Ti₅TaAl₂C₄ (space group P3̄m1)
functional: hybrid DFT (HSE06)
N(E) within ~0.4 eV of E_F: 0.271 states/eV per atom

CoPt₅Ni₄ (space group P4/mmm), (110)-oriented surface, 7.6 Å thick film
functional: EAM (force field)
surface formation energy: 2.50 J m-2

defect chalcopyrite HgGa₂S₄ (space group I4̄), neutral H at an interstitial site, 35 atoms per supercell
functional: DFT (r2SCAN)
max. displacement of host atoms: 0.427 angstrom

Ga₂BP₃ (space group Cm)
functional: DFT (r2SCAN)
lattice constant a: 6.295 angstrom
b: 10.91 angstrom
cell parameter along the c axis: 6.334 angstrom

Al₈C₃N₄ (space group R3̄m), Mg at the Al position (next to 3 C), on 1 of 24 sublattice sites
functional: DFT (r2SCAN)
lattice constant a: 3.222 angstrom
cell parameter along the c axis: 55.54 angstrom
⟨d⟩ from the doped site to its 3 NNs: 1.996 angstrom
ΔV/V (per-atom volumes): 0.895 %

Au₃Ag (space group Pmm2)
functional: SCAN+rVV10
spectral reflectance at 589 nm: 71.22 %
refractive index at 589 nm: 0.983
589 nm extinction coefficient: 3.119
refractive index at 193 nm: 1.427
193 nm extinction coefficient: 1.358

Fe₃Al₂B₂ (space group Cmmm), (100)-oriented surface, 5.8 Å thick film
functional: DFT (r2SCAN)
remark: doubtful: the cells may differ in a second way, such as a distortion that only some of them made, so their differences needn't come from the stated change
workfunction: 4.20 eV

Nb4Ir4Ga2BiSb (space group I-4)
functional: MACE-MPA-0+D3(BJ) (machine-learned potential)
E_form: -0.31 eV per atom

BaScAuS₃ (space group Cmcm), (110)-oriented surface, 7.6 Å thick film
functional: DFT (PBEsol)
surface formation energy: 0.49 J m-2

Cu4Sb4Se3STe4 (space group Pm)
functional: rev-vdW-DF2
ΔE_mix vs. R3̄m CuSbSeTe and R3̄m CuSbSTe: 0.297 meV/atom

La₂RhAgBi₄ (space group P4̄m2), neutral La antisite on the Ag site, 32-atom cell, chemical potentials of the pure elements
functional: DFT (PBEsol)
remark: doubtful: the cell's symmetry or starting geometry may have kept it from a lower structure
defect formation enthalpy ΔH_f: -0.17 eV

In₃GaTe₄ (space group R3̄m), (112̄0)-oriented surface, 8.6 Å thick film
functional: hybrid DFT (HSE06)
workfunction: 4.62 eV

PdAgZn₂ (space group P4/mmm), Au at the Pd position, on 1 of 8 sublattice sites
functional: DFT (r2SCAN)
remark: doubtful: it includes the strain energy of another functional's geometry
substitutional energy: 0.79 eV

BaLaNO (space group R3m)
functional: DFT (r2SCAN)
m_e*: 0.67 mₑ

Ra₂Si (space group Fm3̄m), (111)-oriented surface, 9.3 Å thick film
functional: DFT (r2SCAN)
nearest-neighbor distance averaged over all atoms: 3.574 angstrom
vertical distance between the film's topmost and bottommost nuclei: 7.384 angstrom
shortest interatomic distance d_min: 3.562 angstrom

RhAg₃Zn₄ (space group P4/mmm), (110)-oriented surface, 10.8 Å thick film
functional: hybrid DFT (HSE06)
calculated band-gap energy: 0.00 eV

Ta₃W₁₃ (space group Amm2), Hf at the Ta position (next to 2 Ta and 6 W), on 1 of 6 sublattice sites
functional: hybrid DFT (HSE06)
N(E) within ~0.4 eV of E_F: 0.313 states/eV per atom

KRhSe₂ (space group R3m), Mn at the Rh position, 25% Mn-doped
functional: BEEF-vdW
total spin moment per cell: 4 μ_B
largest local spin magnetic moment μ_spin: 3.895 μ_B

SrIn₅ (space group P6/mmm), (101̄0)-oriented surface, 4.5 Å thick film
functional: hybrid DFT (HSE06)
calculated band-gap energy: 0.00 eV

PtAgBi₂O₆ (space group R3), neutral B at an interstitial site, 30 atoms per supercell
functional: DFT (PBEsol)
N(E) within ~0.4 eV of E_F: 0.047 states/eV per atom

HfV2SnS8 (space group Pm), sheet, 1 layer
functional: r2SCAN+D3(BJ)
energy of cleavage: 0.37 J m-2

ScBiTe₃ (space group R3m), atomically thin sheet, 2L
functional: r2SCAN+D3(BJ)
calculated band-gap energy: 0.40 eV

BaRhPd₂Ga₄ (space group R3̄m), (112̄0)-oriented surface, 6.4 Å thick film
functional: vdW-DF-cx
remark: doubtful: it includes the strain energy of another functional's geometry
surface formation energy: 1.15 J m-2

HfTiMoPd (space group P4mm), neutral Mo vacancy, 32 atoms per supercell
functional: DFT (PBEsol)
N(E) within ~0.4 eV of E_F: 0.768 states/eV per atom

Cs₂NiCl₅ (space group I4mm)
functional: PBEsol+SOC
largest local spin magnetic moment μ_spin: 0.650 μ_B
largest orbital moment magnitude on any atom: 0.018 μ_B

IrAl₅ (space group I4/mcm), neutral Al self-interstitial, Ir-rich limit, 24-atom supercell
functional: DFT (r2SCAN)
defect formation enthalpy ΔH_f: 2.01 eV

HfRu2In (space group P4/mmm), neutral In-on-Hf antisite, 32-atom cell, from the pure elements
functional: DFT (PBEsol)
defect formation enthalpy ΔH_f: 1.75 eV

NiAlGe (space group F4̄3m)
functional: DFT (r2SCAN)
N(E) within ~0.4 eV of E_F: 0.325 states/eV per atom

Ti₃Ni (space group Cmcm)
functional: DFT (r2SCAN)
N(E) within ~0.2 eV of E_F: 0.890 states/eV per atom

HfTaMn₂ (space group P4/mmm), (110)-oriented surface, 8.7 Å thick film
functional: DFT (PBEsol)
N(E) within ~0.2 eV of E_F: 0.968 states/eV per atom
spin polarisation near the Fermi level: -39.52 %
largest local spin magnetic moment μ_spin: 1.778 μ_B

Ti₂MoSb (space group P4/mmm), Ta at the Ti position, on 1 of 16 sublattice sites
functional: DFT (r2SCAN)
N(E) within ~0.4 eV of E_F: 0.644 states/eV per atom

WMoSSe₃ (space group Pm)
functional: DFT (r2SCAN)
calculated minimum direct energy gap: 1.390 eV